First-principles data

Crystal, Symmetry, Case, Theory, Remark, Result
monoclinic HfO2, P21/c, "N on O's site next to Nb on Hf's site, charge +1, spin 1/2, on the O site with 3 Hf at a mean 2.08 Å, about C1 symmetry, nucleus: O with 3 Hf at 2.04 to 2.13 Å, 2.79 Å from the atom with the most spin", HSE06, this charge is never the stable one, ¹⁷O hyperfine coupling (Axx + Ayy + Azz)/3 -6.21 MHz; uniaxial hyperfine constant b of the oxygen-17 nucleus (A∥ = a + 2b) -4.08 MHz; atomic spin population (Voronoi partitioning) 0.023 electrons; s-orbital spin population in the atom's PAW sphere 0.001 electrons; p-projected spin magnetization within the atom's PAW sphere 0.020 electrons
sapphire (alumina), -, "C_O–Mg_Al complex, charge -1, spin 1, about C1 symmetry, nucleus: O with 3 Al at 1.81 to 1.99 Å and 1 Mg at 2.08 Å, 2.65 Å from the atom with the most spin", DD-PBE0 on HSE06 geometries, -, ¹⁷O hyperfine coupling (Axx + Ayy + Azz)/3 -16.6 MHz; uniaxial hyperfine constant b of the oxygen-17 nucleus (A∥ = a + 2b) -4.69 MHz; ¹⁷O quadrupole coupling constant 2.63 MHz; atomic spin population (Voronoi partitioning) 0.054 electrons
monoclinic ZrO2, P21/c, "C on O's site next to Ta on Zr's site, charge 0, spin 1/2, on the O site with 4 Zr at a mean 2.21 Å, about C1 symmetry, nucleus: O with 3 Zr at 2.05 to 2.18 Å, 2.95 Å from the atom with the most spin", PBEsol on HSE06 geometries, this charge is never the stable one, ¹⁷O hyperfine coupling (Axx + Ayy + Azz)/3 -5.34 MHz; uniaxial hyperfine constant b of the oxygen-17 nucleus (A∥ = a + 2b) -3.85 MHz; ¹⁷O quadrupole coupling constant -0.55 MHz; atomic spin population (Voronoi partitioning) 0.028 electrons